Simulation summary

* Nb4Pt5Sn5 in I-4: MS0 theoretical largest eigenvalue gap in the neighborhood of the Fermi level 0.959 eV, theoretical highest occupied to lowest unoccupied eigenvalue gap 0.959 eV
* Ti4InGeN2 in P-6m2: r²SCAN average volume per atom 13.5 Å^3/atom